Task: estimate the r2SCAN meta-GGA result for LaMn2N3Ni (space group P6322, #182).
Answer: ρ 5.75 g/cm^3, energy relative to the most stable decomposition products 346 meV atom⁻¹, cohesive energy 4.68 eV atom⁻¹ and density of states at the Fermi energy 0.15 per eV per atom

Task: estimate the r2SCAN+rVV10 result for CoMn3Sb5 (space group C2221, #20).
Answer: ρ 7.39 g/cm^3, energy relative to the most stable decomposition products 60 meV atom⁻¹, cohesive energy 3.41 eV atom⁻¹ and density of states at the Fermi energy 0.35 per eV per atom

Q: What does r2SCAN meta-GGA give for AgAl2Cr (space group P4/nmm, #129)?
A: The ρ is 6.00 g/cm^3, the energy relative to the most stable decomposition products is 68 meV atom⁻¹, the cohesive energy is 3.48 eV atom⁻¹ and the density of states at the Fermi energy is 0.23 per eV per atom.

Q: What does r2SCAN+rVV10 give for MoTcBr7 (space group P-1)?
A: The ρ is 4.92 g/cm^3, the energy relative to the most stable decomposition products is 4 meV atom⁻¹ and the cohesive energy is 3.21 eV atom⁻¹.

Q: What does r2SCAN+U give for IrMn2O6 (space group P21/c, #14)?
A: The ρ is 7.40 g/cm^3, the energy relative to the most stable decomposition products is 8 meV atom⁻¹ and the density of states at the Fermi energy is 0.19 per eV per atom.

Task: estimate the r2SCAN meta-GGA result for Ba3HfSe5 (space group P-1, #2).
Answer: ρ 5.51 g/cm^3, energy relative to the most stable decomposition products 63 meV atom⁻¹ and cohesive energy 4.87 eV atom⁻¹

Q: What does r2SCAN+rVV10 give for CoGa2PtTe6 (space group P21/m, #11)?
A: The ρ is 7.06 g/cm^3, the energy relative to the most stable decomposition products is 24 meV atom⁻¹, the cohesive energy is 3.56 eV atom⁻¹ and the density of states at the Fermi energy is 0.21 per eV per atom.

Q: What does r2SCAN meta-GGA give for C4La2Ni2PtSc (space group Cm, #8)?
A: The ρ is 7.57 g/cm^3, the cohesive energy is 6.22 eV atom⁻¹ and the density of states at the Fermi energy is 0.462 per eV per atom.

Task: estimate the r2SCAN+rVV10 result for SrSnP2 (space group P212121).
Answer: ρ 4.15 g/cm^3, energy relative to the most stable decomposition products 55 meV atom⁻¹ and cohesive energy 3.83 eV atom⁻¹

Task: estimate the r2SCAN meta-GGA result for DyF6K3 (space group P-3m1, #164).
Answer: ρ 3.82 g/cm^3 and energy relative to the most stable decomposition products 38 meV atom⁻¹

Q: What does r2SCAN meta-GGA give for CuF7SrZn (space group P-1, #2)?
A: The ρ is 4.81 g/cm^3, the energy relative to the most stable decomposition products is -15 meV atom⁻¹ and the cohesive energy is 4.06 eV atom⁻¹.

Task: estimate the r2SCAN meta-GGA result for La3MoO6 (space group C2/m, #12).
Answer: ρ 6.03 g/cm^3, energy relative to the most stable decomposition products 164 meV atom⁻¹ and cohesive energy 6.58 eV atom⁻¹

Q: What does r2SCAN+rVV10 give for BiLiSe2 (space group Fd-3m, #227)?
A: The ρ is 6.50 g/cm^3, the energy relative to the most stable decomposition products is -20 meV atom⁻¹ and the cohesive energy is 3.22 eV atom⁻¹.

Q: What does r2SCAN meta-GGA give for Cu4ZnO3 (space group P21/c)?
A: The ρ is 6.13 g/cm^3, the energy relative to the most stable decomposition products is 55 meV atom⁻¹ and the cohesive energy is 3.94 eV atom⁻¹.

Task: estimate the DFT (PBEsol) result for LiO2Ti (space group C2/m, #12).
Answer: ρ 4.16 g/cm^3, energy relative to the most stable decomposition products 18 meV atom⁻¹ and density of states at the Fermi energy 0.32 per eV per atom
In the lab, LiO2Ti (Fm-3m) shows a density of 3.8 g/cm³ (powder, cubic, disordered Li and Ti).

Task: estimate the r2SCAN+U result for Ga4In3O24V9 (space group P-3m1, #164).
Answer: ρ 5.43 g/cm^3